DFT results

amorphous NbN with one Nb atom replaced by Si, averaged over sites by r2SCAN meta-GGA (remark: not checked against measurements; a learned potential made the glass; only 2 sites gave a value; sites were chosen for an easy hop of the host's atom) => vacancy binding energy, E_b, with a neighbouring Nb vacancy (positive if attractive) 0.24 eV, excess activation energy of vacancy-mediated hopping over Nb's own (hop barrier difference less vacancy binding) -0.22 eV